DFT results

Formula, Symmetry, Method, Remark, "E_mix (ref. AgCu₂I₂Br₂ and AuCu₂I₂Br₂, both Cmm2) [meV per atom]"
AgAuCu4I4Br4, Imm2, MS-PBEl, doubtful: it includes the strain energy of another functional's geometry, 0.208